When amorphous Si47N26C16B11 at 2.835 g/cm³ is calculated with DFT-r2SCAN (remark: a learned potential made the glass), the static dielectric constant is 12.7.
We ran DFT-r2SCAN on non-crystalline Si0.91Ca0.09O1.59N0.22 (remark: a learned potential made the glass) and found that its static dielectric constant is 5.39.
When amorphous Sb42Ge5Te53 is calculated with DFT-r2SCAN (remark: a learned potential made the glass), the static dielectric constant is 36.2.
We ran DFT-r2SCAN on non-crystalline Se41As35Ge24 (remark: a learned potential made the glass) and found that its static dielectric constant is 13.0.
When non-crystalline ZrO2-SrO (molar ratio 95:5) is calculated with DFT-r2SCAN (remark: a learned potential made the glass), the static dielectric constant is 22.3.
We ran DFT-r2SCAN on non-crystalline Hf0.38Al0.37Y0.25O0.68N0.68 (remark: a learned potential made the glass) and found that its static dielectric constant is 17.8.
When amorphous Si54B35P11 oxide is calculated with DFT-r2SCAN (remark: a learned potential made the glass), the static dielectric constant is 3.74.
When non-crystalline Al2O3-MgO-P2O5 (molar ratio 69:23:8) is calculated with DFT-r2SCAN (remark: a learned potential made the glass), the static dielectric constant is 7.92.